Calculated properties

| compound | symmetry | case | functional | remark | result |
|---|---|---|---|---|---|
| orthorhombic AlCo6Mn5 | Cmmm | (010)-oriented surface | RPBE | - | O adsorption energy (RPBE) -0.91 eV; N adsorption energy (RPBE) -1.10 eV; ΔE_N* − ΔE_O* (RPBE) -0.19 eV |
| face-centered cubic cobalt metal | - | (111)-oriented surface | RPBE | - | O adsorption energy (RPBE) 0.08 eV; RPBE-calculated adsorption energy E_ads for CO -1.34 eV; RPBE adsorption energy of O relative to that of CO 1.41 eV |
| SrAgAs | P63/mmc | (10-12) surface | RPBE | - | O adsorption energy (RPBE) 0.169 eV; RPBE-calculated adsorption energy E_ads for OOH 2.28 eV; RPBE adsorption energy of O relative to that of OOH -2.12 eV |
| orthorhombic Pd2MgCa2 | Immm | (100)-oriented surface, slab: large | RPBE | - | O adsorption energy (RPBE) -1.90 eV |
| orthorhombic InNi2Gd2 | Cmmm | (100)-oriented surface, slab: large | RPBE | - | O adsorption energy (RPBE) -1.90 eV |
| tetragonal Ni4Co4Fe | I4/mmm | (301)-oriented surface, slab: large | RPBE | - | O adsorption energy (RPBE) -0.112 eV |
| MnNiAs | Pnma | (010) surface, slab: large | RPBE | - | O adsorption energy (RPBE) -0.50 eV |
| tetragonal Fe5YB2 | P4/mmm | (112)-oriented surface, slab: large | RPBE | - | O adsorption energy (RPBE) -2.551 eV |
| trigonal Nb2C (niobium hemicarbide) | P-3m1 | (01-11)-oriented surface, slab: large | RPBE | - | O adsorption energy (RPBE) -2.81 eV |
| Ce2Ni4Ga3 | Cmce | - | RPBE | - | O adsorption energy (RPBE) -1.91 eV; C adsorption energy (RPBE) 2.16 eV; ΔE_C* − ΔE_O* (RPBE) 4.07 eV |
| zinc-blende InAs | F-43m | (110) surface | RPBE | relaxed again to a volume 9% larger than its try's | O adsorption energy (RPBE) 1.22 eV; RPBE-calculated adsorption energy E_ads for CO -0.05 eV; RPBE adsorption energy of O relative to that of CO 1.28 eV |
| tetragonal Al4Cu3Fe | P4/mmm | (104)-oriented surface | RPBE | - | O adsorption energy (RPBE) -0.70 eV; RPBE-calculated adsorption energy E_ads for OH -0.41 eV; RPBE adsorption energy of O relative to that of OH -0.29 eV |
| SmGaSb2 | C2221 | (131) surface | RPBE | - | O adsorption energy (RPBE) -0.56 eV; RPBE-calculated adsorption energy E_ads for CO -0.49 eV; RPBE adsorption energy of O relative to that of CO -0.07 eV |
| rhombohedral MnZnCa3O6 | R-3c | (11-20)-oriented surface | RPBE | - | O adsorption energy (RPBE) 2.63 eV; Cl adsorption energy (RPBE) -0.42 eV; ΔE_O* − ΔE_Cl* (RPBE) 3.05 eV |
| tetragonal Ru2CsAs2 | I4/mmm | (001)-oriented surface | RPBE | - | O adsorption energy (RPBE) 0.331 eV; RPBE-calculated adsorption energy E_ads for OOH 2.96 eV; RPBE adsorption energy of O relative to that of OOH -2.63 eV |
| trigonal Sn2AgCoSc2 | P3m1 | (10-12)-oriented surface | RPBE | - | O adsorption energy (RPBE) -2.188 eV; RPBE-calculated adsorption energy E_ads for OOH 1.90 eV; RPBE adsorption energy of O relative to that of OOH -4.09 eV |
| trigonal Co3Fe2Ge | P-3m1 | (11-20)-oriented surface, slab: large | RPBE | - | O adsorption energy (RPBE) -0.40 eV |
| Zr5Sn3N | P63/mcm | (10-10) surface, slab: large | RPBE | - | O adsorption energy (RPBE) -2.311 eV |
| cubic Sc3LiO4 | Pm-3m | (100)-oriented surface | RPBE | - | O adsorption energy (RPBE) -1.83 eV; Cl adsorption energy (RPBE) -2.72 eV; ΔE_O* − ΔE_Cl* (RPBE) 0.89 eV |
| tetragonal moly disilicide | - | (110)-oriented surface | RPBE | - | O adsorption energy (RPBE) -0.58 eV; C adsorption energy (RPBE) 1.94 eV; ΔE_C* − ΔE_O* (RPBE) 2.53 eV |
| tetragonal MoTa4C4 | I4/m | (001)-oriented surface | RPBE | - | O adsorption energy (RPBE) -0.87 eV; C adsorption energy (RPBE) 0.71 eV; ΔE_C* − ΔE_O* (RPBE) 1.59 eV |
| Zr2NbGe2 | P4/mbm | (211) surface | RPBE | - | O adsorption energy (RPBE) -2.72 eV |
| orthorhombic CuCoCe2Ge4 | Amm2 | (113)-oriented surface | RPBE | - | O adsorption energy (RPBE) -1.01 eV; RPBE-calculated adsorption energy E_ads for CO -1.42 eV; RPBE adsorption energy of O relative to that of CO 0.41 eV |
| LaMg6Ga2 | P4/mmm | (112) surface | RPBE | - | O adsorption energy (RPBE) -1.84 eV |